formula, system, theory, remark, shortest bond length between an O atom of the adsorbate and an Hf atom of the surface [angstrom], "shortest H···O hydrogen-bond distance in O-H···O, adsorbate as donor [angstrom]", largest O-H bond length change upon adsorption [angstrom]
"EtOH adsorbed on aminated monoclinic HfO2(001), with 3.8 bridging NH2 and 3.8 bridging OH per nm²", associative (non-dissociative) adsorption at 0.95 nm⁻², r2SCAN+rVV10, "the surface is metastable, as it has a lower form", 2.37, 1.83, 0.028